Computed values

## wurtzite gallium mononitride, W<sub>i</sub> center, charge +2, spin 1, about Cs symmetry, nucleus: Ga with 3 N at 1.87 to 2.09 Å, 1 W at 2.38 Å and 5 Ga at 2.45 to 2.72 Å, part of the defect, 2.38 Å from the atom with the most spin
PBEsol on HSE06 geometries results
quadrupole coupling eQVzz/h of ⁶⁹Ga: -61.8 MHz
net spin on the atom (in its Voronoi cell): 0.033 electrons

## monoclinic gallia, Li<sub>Ga</sub>-V<sub>O</sub>, charge +1, spin 1/2, on the Ga site with 4 O at a mean 1.84 Å and the O site with 3 Ga at a mean 1.91 Å, about C1 symmetry, nucleus: Ga with 4 O at 1.83 to 1.89 Å, 1.89 Å from the atom with the most spin
HSE06 results
remark: the sign means little, as η is near 1
quadrupole coupling eQVzz/h of ⁶⁹Ga: -24.0 MHz
field-gradient asymmetry η: 0.98